Computed values

We ran HSE06+SOC on hole carriers in CdSO4 [Cmcm] and found that its S (300 K, doping 1e+18 cm⁻³) is 584 μV K⁻¹, its S (300 K, doping 1e+19 cm⁻³) is 388 μV K⁻¹, its S (300 K, doping 1e+20 cm⁻³) is 209 μV K⁻¹ and its S (300 K, doping 1e+21 cm⁻³) is 100 μV K⁻¹.